W on Zn's site in ZnTe (space group F-43m) was studied in r2SCAN+rVV10, where its distance between W and its nearest neighbor Te in the +2 charge state equals 2.64 Å, its tungsten displacement from the lattice site in the +2 charge state equals 0.07 Å, its distance between W and its nearest neighbor Zn in the -1 charge state equals 2.65 Å, its tungsten displacement from the lattice site in the -1 charge state equals 2.54 Å, its distance between W and its nearest neighbor Zn in the -2 charge state equals 2.62 Å and its tungsten displacement from the lattice site in the -2 charge state equals 2.66 Å.

Within DD-RSH-CAM, substitutional W on the Mo site in hexagonal MoTe2 is found to have a distance between W and its nearest neighbor Te in the 0 charge state of 2.71 Å and a tungsten displacement from the lattice site in the 0 charge state of 0.00 Å.

Within hybrid DFT (HSE06), W on Sb's site in rhombohedral Sb2Te3 (space group R-3m) is found to have a distance between W and its nearest neighbor Te in the 0 charge state of 2.80 Å and a tungsten displacement from the lattice site in the 0 charge state of 0.24 Å.

Substitutional W on the Ge site in α-GeTe was studied in hybrid DFT (HSE06) (remark: this charge state isn't settled), where its distance between W and its nearest neighbor Te in the +1 charge state equals 2.80 Å, its tungsten displacement from the lattice site in the +1 charge state equals 0.30 Å, its distance between W and its nearest neighbor Ge in the -2 charge state equals 2.64 Å and its tungsten displacement from the lattice site in the -2 charge state equals 0.68 Å.

Within hybrid DFT (HSE06), W on As's site in α-As2Te3 (space group C2/m) (on the 4i site with 6 Te neighbours at a mean 2.87 Å) (remark: this charge state isn't settled) is found to have a distance between W and its nearest neighbor Te in the +3 charge state of 2.51 Å, a tungsten displacement from the lattice site in the +3 charge state of 0.01 Å, a distance between W and its nearest neighbor Te in the +2 charge state of 2.66 Å, a tungsten displacement from the lattice site in the +2 charge state of 0.14 Å, a distance between W and its nearest neighbor Te in the +1 charge state of 2.73 Å and a tungsten displacement from the lattice site in the +1 charge state of 0.17 Å.

Within hybrid DFT (HSE06), an interstitial W atom in trigonal Te (space group P3_121, #152) is found to have a distance between W and its nearest neighbor Te in the +3 charge state of 2.60 Å, a distance between W and its nearest neighbor Te in the +1 charge state of 2.64 Å, a distance between W and its nearest neighbor Te in the 0 charge state of 2.64 Å and a distance between W and its nearest neighbor Te in the -2 charge state of 2.59 Å.